- wurtzite GaN, pair made of phosphorus substituting for nitrogen and sulfur substituting for nitrogen (P_N–S_N), charge +1, C1 symmetry, local vibrational mode: the highest of 3, in a phonon gap: r²SCAN fraction of the mode's kinetic energy localized on the defect's P atom 0.74, squared amplitude of the normalized mass-weighted eigenvector on a Ga atom 2.18 Å from the defect P 0.12, squared amplitude of the normalized mass-weighted eigenvector on a Ga atom 2.21 Å from the defect P 0.04, fraction of the mode's kinetic energy on a Ga atom 2.20 Å from the defect's P atom (larger fraction of 2 such atoms) 0.03, kinetic energy fraction of the mode localized on the smaller contributor of the 2 Ga neighbors at 2.20 Å from the defect P 0.02, inclination to the c axis of the motion of the phosphorus atom in the defect 51 deg